Calculated properties

When an ordered monolayer of the thiol C11H24OS (R-SH → RS* + ½ H2, R = 11-hydroxyundecyl) on clean rhodium (111) surface (5.36 molecules/nm², 1 per cell) is calculated with rev-vdW-DF2, the total number of gauche linkages in the tails is 0 per cell, the mean number of adsorbate–substrate bonds is 3 per molecule and the average adsorbate–substrate bond length d(S–Rh) is 2.44 angstrom.